DFT results

SrCoCuGe2 in I-4m2, No. 119 was studied in r2SCAN meta-GGA, where its Co quadrupolar coupling constant CQ (absolute value) equals 57.3 MHz, its highest ν_NQR(Co) equals 12.3 MHz, its electric field gradient Vzz at Cu equals 0.51 ×10²¹ V/m², its EFG asymmetry (Cu) equals 0.58, its Cu quadrupolar coupling constant CQ (absolute value) equals 2.71 MHz and its highest ν_NQR(Cu) equals 1.43 MHz.
Within r²SCAN+rVV10, MnZrSe3 in P21/m, No. 11 is found to have a Zr quadrupolar coupling constant CQ (absolute value) of 6.88 MHz and a highest ν_NQR(Zr) of 1.91 MHz.